Calculated properties

amorphous InGaZnO4 cooled from the melt at 270 K/ps, In atom (bonded to 5 O at 2.04 to 2.25 Å), defect-free, quenched sample 6
functional: r2SCAN with semicore states
remark: such values missed their lab check, which had only other elements; a learned potential made the glass
indium-115 quadrupolar coupling C_Q: 240 MHz